First-principles data

Crystal & Symmetry & Functional & Remark & Density of states within about 0.4 eV of the Fermi energy [states/eV per atom] \\
\hline
Ag7In6 & R-3m & r2SCAN+D4 & doubtful & 0.324 \\